titanium niobium oxide (TiNbO$_4$) (Cm, No. 8) | r2SCAN+SOC (remark: doubtful: the result may have an error that comes from the set-up or the analysis) | density of states N(E) averaged over approximately E$_F$ ± 0.4 eV 0.488 states/eV per atom
Sc$_3$GeS$_2$ (P-3m1, No. 164), Ge-site Co (Co$_{\mathrm{Ge}}$), 1-in-4 replacement | r2SCAN+rVV10 | density of states N(E) averaged over approximately E$_F$ ± 0.4 eV 0.476 states/eV per atom
indium bismuth telluride (In$_3$BiTe$_4$) (I4/mmm, No. 139), neutral In antisite on the Te site (In$_{\mathrm{Te}}$) (next to 2 Bi and 4 In), simulation box of 32 atoms | DFT-r2SCAN | density of states N(E) averaged over approximately E$_F$ ± 0.4 eV 0.398 states/eV per atom
Ta$_3$Nb$_4$CN$_6$ (P3m1, No. 156), N-site As (As$_{\mathrm{N}}$) (site 1 of 6), with 4.17% arsenic | DFT-r2SCAN | density of states N(E) averaged over approximately E$_F$ ± 0.4 eV 0.259 states/eV per atom
niobium nickel sulfide (Nb$_3$NiS$_6$) (P6$_3$22, No. 182), Ni-site Ga (Ga$_{\mathrm{Ni}}$), 1-in-4 replacement | r2SCAN+rVV10 | density of states N(E) averaged over approximately E$_F$ ± 0.4 eV 0.330 states/eV per atom | spin polarisation near the Fermi level 7.03 % | total magnetization of the cell 5.128 μB | highest spin moment of any atom 1.194 μB
strontium molybdenum nickel phosphide (SrMoNiP$_2$) (I-4m2, No. 119), neutral Ni self-interstitial (Ni$_{\mathrm{i}}$), simulation box of 25 atoms | MS-B86bl | density of states N(E) averaged over approximately E$_F$ ± 0.4 eV 0.501 states/eV per atom
Ca-Zn-Ga compound Ca$_6$Zn$_5$Ga (C2/m, No. 12) | DFT-r2SCAN | density of states N(E) averaged over approximately E$_F$ ± 0.4 eV 0.562 states/eV per atom
Ca-Cu-Ga compound Ca$_3$Cu$_8$Ga$_3$ (P-1, No. 2), neutral Ca vacancy (V$_{\mathrm{Ca}}$) (4-fold site), simulation box of 28 atoms | DFT (LDA) | density of states N(E) averaged over approximately E$_F$ ± 0.4 eV 0.421 states/eV per atom
HfZr3C2N2 (C2/m) | HISS | density of states N(E) averaged over approximately E$_F$ ± 0.4 eV 0.219 states/eV per atom
half-Heusler MgNiSb | optPBE-vdW | density of states N(E) averaged over approximately E$_F$ ± 0.4 eV 0.503 states/eV per atom
Hf4TaNb3N4 (I4mm) | DFT-PBEsol | density of states N(E) averaged over approximately E$_F$ ± 0.4 eV 0.474 states/eV per atom | G$_H$ 109.1 GPa | polycrystalline Young's modulus (Hill) 282.2 GPa | mixing enthalpy with respect to P4/nmm HfNbN and P4/nmm HfTaN 0.115 meV per atom | Poisson's ratio (Voigt–Reuss–Hill average) 0.293 | v$_L$ (polycrystal) 5.500 km s⁻¹
Cr-Ni-Sn compound Cr$_2$Ni$_9$Sn (P4/mmm, No. 123), neutral Sn antisite on the Ni site (Sn$_{\mathrm{Ni}}$) (site 1 of 4), simulation box of 48 atoms | DFT-PBEsol | density of states N(E) averaged over approximately E$_F$ ± 0.4 eV 1.060 states/eV per atom | spin polarisation near the Fermi level 48.87 % | total magnetization of the cell 18.39 μB | highest spin moment of any atom 1.970 μB